| formula | symmetry | method | calculated energy band gap [eV] |
|---|---|---|---|
| CsNO2 | Cm | r2SCAN+rVV10 | 3.0 |
| NaMgSb | P4/nmm, no. 129 | HSEsol | 1.6 |
| LuCuS2 | P3m1, no. 156 | HSEsol | 2.4 |
| PtSeS | P3m1 | r2SCAN+rVV10 | 0.2 |
| B2PN | I-42d, no. 122 | r2SCANh | 3.3 |
| Hg4CdO5 | Imm2, no. 44 | DD-r2SCANH with spin-orbit coupling | 2.3 |
| BaBe(BF4)F3 | P2_1, no. 4 | DD-r2SCANH with spin-orbit coupling | 14.3 |
| LiAs4O6Cl | R-3m, no. 166 | DD-r2SCANH with spin-orbit coupling | 4.5 |